Simulation summary

tetragonal BaMg₄Ge₃ (P4/mmm, tetragonal) (cell and coordinates from the r²SCAN meta-GGA) was studied in r2SCAN meta-GGA (remark: its Fermi surface is small, so slight doping could change this greatly), where its product ρλ of resistivity and mean free path (constant mean free path, along a) equals 165 ×10⁻¹⁶ Ω m², its product ρλ of resistivity and mean free path (constant mean free path, along c) equals 195 ×10⁻¹⁶ Ω m² and its product ρλ of resistivity and mean free path (constant mean free path, from the conductivity's mean over directions) equals 174 ×10⁻¹⁶ Ω m². Within r2SCAN meta-GGA, rhombohedral Rh₃Te₈ (R-3, rhombohedral) (cell and coordinates from the r²SCAN meta-GGA) (remark: without dispersion, so weakly bound layers or chains may lie too far apart) is found to have a product ρλ of resistivity and mean free path (constant mean free path, along a) of 29.7 ×10⁻¹⁶ Ω m², a product ρλ of resistivity and mean free path (constant mean free path, along c) of 102 ×10⁻¹⁶ Ω m² and a product ρλ of resistivity and mean free path (constant mean free path, from the conductivity's mean over directions) of 38.9 ×10⁻¹⁶ Ω m². Within r²SCAN with spin–orbit coupling, Ta2OsB2 (P4/mnc) (r2SCAN structure) is found to have a product ρλ of resistivity and mean free path (constant mean free path, along a) of 25.9 ×10⁻¹⁶ Ω m², a product ρλ of resistivity and mean free path (constant mean free path, along c) of 16.9 ×10⁻¹⁶ Ω m² and a product ρλ of resistivity and mean free path (constant mean free path, from the conductivity's mean over directions) of 22.0 ×10⁻¹⁶ Ω m². Within r2SCAN meta-GGA, hexagonal quicksilver (P6/mmm, hexagonal) (cell and coordinates from the r²SCAN meta-GGA) (remark: the lattice has imaginary phonons at 295 K in one or more functionals) is found to have a product ρλ of resistivity and mean free path (constant mean free path, along a) of 27.7 ×10⁻¹⁶ Ω m², a product ρλ of resistivity and mean free path (constant mean free path, along c) of 40.1 ×10⁻¹⁶ Ω m² and a product ρλ of resistivity and mean free path (constant mean free path, from the conductivity's mean over directions) of 30.9 ×10⁻¹⁶ Ω m². Within HSE06 hybrid DFT, hexagonal Ni₂Ta₉S₆ (P-62m, hexagonal) (cell and coordinates from the r²SCAN meta-GGA) is found to have a product ρλ of resistivity and mean free path (constant mean free path, along a) of 142 ×10⁻¹⁶ Ω m², a product ρλ of resistivity and mean free path (constant mean free path, along c) of 23.1 ×10⁻¹⁶ Ω m² and a product ρλ of resistivity and mean free path (constant mean free path, from the conductivity's mean over directions) of 52.3 ×10⁻¹⁶ Ω m². hexagonal ScIr₃B₄ (P6₃/m, hexagonal) (cell and coordinates from the r²SCAN meta-GGA) was studied in LAK, where its product ρλ of resistivity and mean free path (constant mean free path, along a) equals 63.2 ×10⁻¹⁶ Ω m², its product ρλ of resistivity and mean free path (constant mean free path, along c) equals 46.8 ×10⁻¹⁶ Ω m² and its product ρλ of resistivity and mean free path (constant mean free path, from the conductivity's mean over directions) equals 56.6 ×10⁻¹⁶ Ω m². Within LAK, monoclinic Ni₁₃Ga₉ (C2/m, monoclinic) (r2SCAN-optimized geometry with lattice parameters b < c < a) is found to have a product ρλ of resistivity and mean free path (constant mean free path, from the conductivity's mean over directions) of 17.5 ×10⁻¹⁶ Ω m². Ir3Ge7-type trimolybdenum heptaantimonide (cell and coordinates from the r²SCAN meta-GGA) was studied in HSE06 hybrid DFT, where its product ρλ of resistivity and mean free path (constant mean free path) equals 23.9 ×10⁻¹⁶ Ω m². Within r2SCAN meta-GGA, cubic Li₂CdGe (Fm-3m, cubic) (cell and coordinates from the r²SCAN meta-GGA) (remark: the lattice has imaginary phonons at 295 K in one or more functionals) is found to have a product ρλ of resistivity and mean free path (constant mean free path) of 11.9 ×10⁻¹⁶ Ω m². hexagonal MgNi₆Ge₆ (P6/mmm, hexagonal) (cell and coordinates from the r²SCAN meta-GGA) was studied in DFT (PBEsol), where its product ρλ of resistivity and mean free path (constant mean free path, along a) equals 19.6 ×10⁻¹⁶ Ω m², its product ρλ of resistivity and mean free path (constant mean free path, along c) equals 7.40 ×10⁻¹⁶ Ω m² and its product ρλ of resistivity and mean free path (constant mean free path, from the conductivity's mean over directions) equals 12.6 ×10⁻¹⁶ Ω m². Within RPBE, hcp elemental magnesium (remark: not checked against measurements) is found to have a product ρλ of resistivity and mean free path (constant mean free path, along a) of 10.0 ×10⁻¹⁶ Ω m², a product ρλ of resistivity and mean free path (constant mean free path, along c) of 9.04 ×10⁻¹⁶ Ω m² and a product ρλ of resistivity and mean free path (constant mean free path, averaged over directions) of 9.68 ×10⁻¹⁶ Ω m². α-Ta₃Ge (cell and coordinates from the r²SCAN meta-GGA) was studied in HSE06 hybrid DFT, where its product ρλ of resistivity and mean free path (constant mean free path, along a) equals 34.6 ×10⁻¹⁶ Ω m², its product ρλ of resistivity and mean free path (constant mean free path, along c) equals 47.8 ×10⁻¹⁶ Ω m² and its product ρλ of resistivity and mean free path (constant mean free path, from the conductivity's mean over directions) equals 38.2 ×10⁻¹⁶ Ω m². SrOs2P2 (I4/mmm) (r2SCAN structure) was studied in r2SCAN meta-GGA, where its product ρλ of resistivity and mean free path (constant mean free path, along a) equals 18.2 ×10⁻¹⁶ Ω m², its product ρλ of resistivity and mean free path (constant mean free path, along c) equals 25.4 ×10⁻¹⁶ Ω m² and its product ρλ of resistivity and mean free path (constant mean free path, from the conductivity's mean over directions) equals 20.1 ×10⁻¹⁶ Ω m². NaCl-type tin antimonide (cell and coordinates from the r²SCAN meta-GGA) was studied in HSE06 hybrid DFT (remark: without dispersion, so weakly bound layers or chains may lie too far apart), where its product ρλ of resistivity and mean free path (constant mean free path) equals 9.96 ×10⁻¹⁶ Ω m². Within DFT (PBEsol), C15 TaV₂ (cell and coordinates from the r²SCAN meta-GGA) is found to have a product ρλ of resistivity and mean free path (constant mean free path) of 9.02 ×10⁻¹⁶ Ω m². Within DFT (PBEsol), B2 osmium monosilicide (remark: not checked against measurements) is found to have a product ρλ of resistivity and mean free path (constant mean free path) of 15.6 ×10⁻¹⁶ Ω m².